Calculated properties

Task: estimate the HSE06 + Boltzmann transport with a constant mean free path result for tetragonal BaPd2P4 [I4/mmm] (r2SCAN structure) (remark: not checked against measurements).
Answer: transverse orbital magnetoresistance Δρ/ρ (averaged over three axes, with field times mean free path at 100 T nm) 2.5 %, transverse orbital magnetoresistance Δρ/ρ (averaged over three axes, with field times mean free path at 1000 T nm) 76 %, longitudinal orbital magnetoresistance Δρ/ρ (averaged over three axes, with field times mean free path at 100 T nm) 1.0 % and longitudinal orbital magnetoresistance Δρ/ρ (averaged over three axes, with field times mean free path at 1000 T nm) 26 %

Task: estimate the transition-state theory on HSE06-D3(BJ)//r²SCAN+rVV10 result for the reaction O-H* + MoCl5 → O-MoCl4* + HCl at a full inhibitor layer of butylphosphonic acid (bound by BuPO3H2 + OH* → PC4H10O3* + H2O; 1.4 per nm²) on amorphous WO3 with 4.1 OH/nm² (model of the native oxide on W) (1.46 nm² cell, gas at 10 Pa) (remark: not checked against measurements; from a constrained structure, not a true saddle; one patch of a glass that a learned potential made; the products lie above the transition state; with estimated vibrations).
Answer: log10 of the rate constant of the reaction from the adsorbed state in s⁻¹ (400 °C) 2.9

Q: What does PBE0-D3(BJ)//ωB97X-D3(BJ) give for the gas-phase dissociative electron attachment e⁻ + AlMe2(acac) → AlMe(acac) + CH3⁻ (acac: acetylacetonato) (remark: not checked against measurements)?
A: The thermochemical threshold energy at 0 K is 3.68 eV.

Task: estimate the a collision-limit estimate on PBE0-D3(BJ) result for the gas-phase reaction AlF → Al + F (remark: not checked against measurements).
Answer: log10 of an upper bound on the high-pressure rate constant in s⁻¹ (200 °C) -56.1, log10 of an upper bound on the high-pressure rate constant in s⁻¹ (300 °C) -43.5 and log10 of an upper bound on the high-pressure rate constant in s⁻¹ (400 °C) -34.7

Q: What does HSE06 + Boltzmann transport with a constant relaxation time give for rhombohedral Pd15P2 [R-3] (r2SCAN structure) (remark: the same calculation in r2SCAN missed its lab check on Hall coefficients for a constant mean free path; the mean Hall coefficient's sign depends on the scattering that is assumed)?
A: The ordinary weak-field Hall coefficient at 295 K (negative if electron-like) (field along a) is -6.36 ×10⁻¹⁰ m³/C, the ordinary weak-field Hall coefficient at 295 K (negative if electron-like) (field along c) is -4.64 ×10⁻¹⁰ m³/C and the ordinary weak-field Hall coefficient at 295 K (negative if electron-like) (averaged over directions) is -5.79 ×10⁻¹⁰ m³/C.

Q: What does scalar-relativistic PBE0 give for an isolated pair of neutral In and Lu atoms (lowest electronic state found, relative to the separate atoms) (remark: not checked against measurements)?
A: The interaction energy (0.9 Å apart) is 409.3 eV, the interaction energy (1 Å apart) is 256.5 eV, the interaction energy (1.1 Å apart) is 166.2 eV, the interaction energy (1.2 Å apart) is 109.8 eV, the interaction energy (1.3 Å apart) is 73.50 eV and the interaction energy (1.4 Å apart) is 49.68 eV.

Q: What does a collision-limit estimate on PBE0-D3(BJ) with Lindemann falloff give for the gas-phase reaction SiCl3OH → SiCl2OH + Cl (remark: not checked against measurements)?
A: The log10 of an upper bound on the rate constant in s⁻¹ (300 °C, in 100 Pa of N2) is -24.1.

Q: What does transition-state theory on r²SCAN+rVV10 (no better than guessing on published processes) give for the initial uptake of HfCl4 after the inhibitor C6H6 (100 Pa; a full layer wherever it stays) on bare W(110) versus amorphous Si3N4 with 4.3 NH2 and 4.3 NH per nm² (precursor at 10 Pa) (remark: this method missed its lab check on sticking probabilities; first steps on ideal surfaces, not a film's selectivity; one patch of a glass that a learned potential made; the limits are for a further step that takes 1 s or no time; the slab has a lower form; this approach missed its lab check on selectivity; uptake on Si3N4 may be too high; uptake on W(110) is rough)?
A: The lower limit of log10 of the uptake rate on W(110) over that on Si3N4 (150 °C) is -12.2, the lower limit of log10 of the uptake rate on W(110) over that on Si3N4 (250 °C) is -13.3, the lower limit of log10 of the uptake rate on W(110) over that on Si3N4 (350 °C) is -14.0, the upper limit of log10 of the uptake rate on W(110) over that on Si3N4 (150 °C) is -0.3, the upper limit of log10 of the uptake rate on W(110) over that on Si3N4 (250 °C) is -0.9 and the upper limit of log10 of the uptake rate on W(110) over that on Si3N4 (350 °C) is -1.5.

Task: estimate the optB88-vdW//rev-vdW-DF2 result for the reaction SiH3SiH* → SiH3* + SiH* on Si/Ti-terminated C54-TiSi2(131) (axes a < b < c) (remark: the same calculation in rev-vdW-DF2 missed its lab check; an adsorbate has partly split).
Answer: activation barrier from the adsorbed reactant 0.09 eV

Task: estimate the LAK on r²SCAN geometries result for an O atom (bonded to 2 Ga and 1 Zn at 1.82 to 1.95 Å) in amorphous multicomponent oxide with In, Ga and Zn cations in a mole ratio of 1:3:2 (defect-free, quenched sample 5) (remark: such values missed their lab check; a learned potential made the glass).
Answer: quadrupole coupling C_Q of ¹⁷O 4.38 MHz

Q: What does r²SCAN molecular dynamics give for one impact of a neutral 4 eV Xe atom on pristine platinum (111) surface (incident at 45° from the normal, on a line that passes 1.17 Å from Pt at the top and 1.94 Å from Pt at the top, slab at 0 K, depths below the host's highest atom, negative above it) (remark: one trajectory, not a mean)?
A: The depth of the projectile (at 149.3 fs) is -2.00 Å, the depth of the projectile (at 179.3 fs) is -2.11 Å, the depth of the projectile (at 215.3 fs) is -2.46 Å, the depth of the projectile (at 251.3 fs) is -2.89 Å, the depth of the projectile (at 323.3 fs) is -3.78 Å and the depth of the projectile (at 359.3 fs) is -4.22 Å.

Q: What does r²SCAN + Landauer transport give for interstitial N at the Σ11 (113)[1-10] symmetric tilt grain boundary in L12 Al3Sc (1.81 solute atoms per nm²) (remark: this method missed its lab check on pure metals' clean boundaries; may not be converged)?
A: The specific resistance added to the clean boundary's is -0.020 fΩ m², the specific resistance is 1.72 fΩ m², the mean electron reflection probability is 49.6 % and the Landauer conductance per area is 0.2885 ×10¹⁵ S/m².

Q: What does PBE0-D3(BJ) give for the gas-phase reaction Ti(NEt2)(OMe)3 → Ti(NHEt)(OMe)3 + C2H4 (remark: not checked against measurements)?
A: The activation enthalpy at 298 K (one step) is 269.8 kJ/mol and the activation entropy at 298 K and 1 bar (one step) is -5 J/(mol K).

Task: estimate the r²SCAN+rVV10 result for Ni adatom on free-standing single-layer 1H-MoS2 under 6% biaxial tensile strain, with one S vacancy in the top face and one in the bottom face as close as possible (where it lands, in a periodic sheet of 79 atoms).
Answer: highest filled level relative to the vacuum (on the atom's side) -5.82 eV and lowest empty level relative to the vacuum (on the atom's side) -5.62 eV

Q: What does r²SCAN+rVV10 give for monoclinic (P21/c) ZrO2 with Ba on 3.12% of the cation sites and compensating vacancies on 1.56% of the O sites (clamped to the polar phase's (001) plane at 0% biaxial strain, in its own lowest orientation, one quasi-random Zr31BaO63 cell)?
A: The mean Born effective charge of Ba is 2.90 e, the mean Born effective charge of Zr is 5.29 e and the mean Born effective charge of O is -2.65 e.

Task: estimate the r²SCAN+rVV10 result for ruthenium (0001) surface, bare before adsorption, with 7.9 × 10¹⁴ Br atoms/cm² adsorbed (0.76 nm² cell) (remark: from a provisional projection).
Answer: mean ICOHP of the intact back bonds to Ru before the modification (surface Ru bonded to 1 Br of the added atoms) -1.57 eV and mean ICOHP of the intact back bonds to Ru after the modification (surface Ru bonded to 1 Br of the added atoms) -1.52 eV